| Compound | Symmetry | Case | Theory | Result |
|---|---|---|---|---|
| ScBi3O6 | P21/c | (010) surface, 6.2 Å film | SevenNet-l3i5 (machine-learned potential) | γ_surf 0.5 J m⁻² |
| CrRu2 | Pnma | (100) surface, 7.7 Å film | DFT (PBEsol) | electron work function 4.5 eV |